Calculated properties

| crystal | method | remark | result |
|---|---|---|---|
| a single Co adatom on Al(111) under 1.5% of biaxial compression | transition-state theory on r2SCAN+rVV10 | not checked against measurements; the adatom is metastable, as it's lower once it enters or rearranges the surface; functionals disagree on its spin | single-path hopping rate in the most favourable direction at 25 °C 2.7e+10 s⁻¹; single-path hopping rate in the most favourable direction at 100 °C 7.3e+10 s⁻¹ |
| isolated Ta adatom on strained Mo(110) (in-plane ε_xx = ε_yy = −3%) | transition-state theory on RPBE with r2SCAN+rVV10's prefactor | not checked against measurements | single-path hopping rate in the most favourable direction at 25 °C 10000 s⁻¹; single-path hopping rate in the most favourable direction at 100 °C 440000 s⁻¹; single-path hopping rate in the most favourable direction at 250 °C 3.3e+07 s⁻¹; single-path hopping rate in the most favourable direction at 400 °C 3.5e+08 s⁻¹ |